Computed values

Q: What does DFT-HSE06 give for rhombohedral ordered Hg<sub>0.5</sub>Zn<sub>0.5</sub>O (No. 166) (-1.6% biaxial strain in the (10-10) plane) (remark: doubtful: a label or description may not fit the structure that was computed)?
A: The lattice parameter along the a axis is 3.260 Å, the cell parameter along the c axis is 17.83 Å, the mass density is 9.297 g/cm3, the mean nearest-neighbour (NN) spacing is 2.002 Å, the smallest first-neighbour distance of mercury is 1.963 Å and the distance from mercury to the furthest atom in its first coordination sphere is 1.963 Å.

Q: What does SOGGA11 give for orthorhombic Al<sub>4</sub>AgCoRu<sub>3</sub> (No. 42) (+3.6% biaxial strain in the (001) plane)?
A: The net magnetic moment μ is 0.2 Bohr magnetons per atom.

Q: What does SevenNet-l3i5 (machine-learned potential) give for tetragonal Cu<sub>2</sub>AgSbTe<sub>4</sub> (No. 121)?
A: The K<sub>0</sub> is 43 GPa.

Task: estimate the DFT (LDA) result for cubic SnSc<sub>3</sub>O (No. 221).
Answer: formation energy -1.8 eV atom⁻¹

Q: What does DFT-HSE06 give for Ba2UMnO6 (Fm-3m)?
A: The largest on-site spin moment is 4.043 Bohr magnetons.

Q: What does DFT-r2SCAN give for monoclinic HgSbSe<sub>2</sub>I (No. 12)?
A: The formation energy is -0.3 eV atom⁻¹.

Q: What does WC give for monoclinic Al<sub>2</sub>Zn<sub>2</sub>Ti<sub>2</sub>Hf (No. 12) (+0.75% biaxial strain in the (001) plane)?
A: The D(E) averaged from about 0.4 eV below to about 0.4 eV above E<sub>F</sub> is 0.762 states/eV per atom.

Q: What does DFT-PBEsol give for orthorhombic Ni<sub>3</sub>Sc<sub>2</sub> (No. 64)?
A: The V/N is 15 Å³ per atom.